* tetragonal Al4NPAs2 in #111, under biaxial strain of +1% in the (001) plane: DFT-PBEsol average DOS within approximately ±0.2 eV of the Fermi level 0.038 states/eV per atom, E_strained − E_unstrained 1.555 meV atom⁻¹, average in-plane normal stress (+ tensile, − compressive) 1.349 GPa
* rhombohedral TiW2Nb3C3 in #146: DFT-HSE06 theoretical band-gap energy 0.00 eV